Calculated properties

One Ne atom in SiO₂ in a low-density amorphous state (at one cell's bottleneck, in a ring of 9 Si and 9 O atoms, centred 2.68 Å from the nearest atom of the undisturbed glass, closest contact Ne to O 2.74 Å) was studied in transition-state theory on r2SCAN+rVV10 (remark: not checked against measurements; the glass is a bond-switching model; may be far too high, as there is hardly a barrier; uncertain by an order of magnitude or more; a real film may be far more permeable), where its decadic logarithm of the gas permeability coefficient in mol·m⁻¹·s⁻¹·Pa⁻¹ for that cell at infinite dilution and 25 °C equals -12.3, its decadic logarithm of the gas permeability coefficient in mol·m⁻¹·s⁻¹·Pa⁻¹ for that cell at infinite dilution and 200 °C equals -12.5, its decadic logarithm of the gas permeability coefficient in mol·m⁻¹·s⁻¹·Pa⁻¹ for that cell at infinite dilution and 400 °C equals -12.6 and its decadic logarithm of the gas permeability coefficient in mol·m⁻¹·s⁻¹·Pa⁻¹ for that cell at infinite dilution and 900 °C equals -12.7.
One H2O molecule in SiOCN (amorphous, 11 at% H, model formula Si₄₀O₄₀N₁₈C₁₀H₁₄) was studied in transition-state theory on r2SCAN on r2SCAN+rVV10 geometries (remark: not checked against measurements; the glass is a bond-switching model; may hold only below about 10^1 Pa; for the intact gas, which may also react with the glass; uncertain by an order of magnitude or more; a real film may be far more permeable; in some cells the top is approximate, as no saddle converged), where its log₁₀[P/(mol m⁻¹ s⁻¹ Pa⁻¹)] for the dilute gas at 25 °C, 5-cell median equals -20.6.